First-principles data

crystal  symmetry  method  elastic stiffness constant C11 [GPa]  elastic stiffness constant C12 [GPa]  elastic stiffness constant C13 [GPa]  elastic stiffness constant C33 [GPa]  elastic stiffness constant C44 [GPa]
Pd4SiGe  P-6m2  MACE-MPA-0 (machine-learned potential)  176.8  239.3  120.6  183.1  30.60